First-principles data

| Compound | System | Functional | P-C distance [Å] |
|---|---|---|---|
| gaseous P(CF3)⁺ | doublet, rearranged, cation of: (trifluoromethyl)phosphorus | ωB97X-D3(BJ) | 1.819 |